Calculations on Ag3Zn3Ga2 [C2/m] with DFT (PBEsol) yield an E_f of 0.0 eV/atom.
Calculations on SnSb3 [R-3m] with r2SCAN+SOC (remark: doubtful: it includes the strain energy of another functional's geometry) yield an E_f of 0.0 eV/atom.
With DFT (r2SCAN), we obtain for V4AlC2P [P-6m2] an E_f of -0.7 eV/atom.
With hybrid DFT (HSE06), we obtain for HfZr2MoC4 [R3m] (remark: doubtful: it includes the strain energy of another functional's geometry) an E_f of -0.7 eV/atom.
With DFT (LDA), we obtain for CsRbInBr5 [Pmmm] (remark: doubtful: it includes the strain energy of another functional's geometry) an E_f of -1.6 eV/atom.
Calculations on ZnCd3Sn4As6Sb2 [P1] with PBEsol+D3 (remark: doubtful: it includes the strain energy of another functional's geometry) yield an E_f of 0.0 eV/atom.
With DFT (r2SCAN), we obtain for ZrAu2Al2 [P4/nmm] an E_f of -0.6 eV/atom.
With DFT (PBEsol), we obtain for TiAl5 [Cmmm] an E_f of -0.2 eV/atom.
With DFT (r2SCAN), we obtain for HfTi2Ge2 [P4/mbm] an E_f of -0.7 eV/atom.
With MS-PBEl, we obtain for InGeS3 [C2/m] (remark: doubtful: it includes the strain energy of another functional's geometry) an E_f of -0.3 eV/atom.
With hybrid DFT (HSE06), we obtain for Zn4SSePoTe [I-4] (remark: doubtful: it includes the strain energy of another functional's geometry) an E_f of -0.6 eV/atom.
Calculations on Ta4AlB10 [P6/mmm] with r2SCAN+SOC yield an E_f of -0.5 eV/atom.
Calculations on Cd4AtCl7 [P1] with DFT (r2SCAN) yield an E_f of -1.2 eV/atom.
With BEEF-vdW, we obtain for Hf3Zr2S6Te4 [Cm] (remark: doubtful: it includes the strain energy of another functional's geometry) an E_f of -1.3 eV/atom.
Calculations on YNi2Al2 [I4/mmm] with DFT (LDA) (remark: doubtful: it includes the strain energy of another functional's geometry) yield an E_f of -0.6 eV/atom.
With DFT (PBEsol), we obtain for PtNi2Cu3 [Cm] an E_f of 0.0 eV/atom.